DFT results

trigonal Co2GaGe2 (0001) (space group P-3m1, #164), 9.4-Å-thick slab by hybrid DFT (HSE06) -> average DOS within approximately ±0.2 eV of the Fermi level 0.251 states/eV per atom
Mg3Pd (space group P63cm), neutral Mg-on-Pd antisite, 24-atom cell by DFT (r2SCAN) -> average DOS within approximately ±0.4 eV of the Fermi level 0.380 states/eV per atom
Cr4Ga (space group I4/m) by hybrid DFT (HSE06) -> average DOS within approximately ±0.4 eV of the Fermi level 0.417 states/eV per atom
MoSi2-type PdTi2 by DFT (r2SCAN) -> average DOS within approximately ±0.4 eV of the Fermi level 0.688 states/eV per atom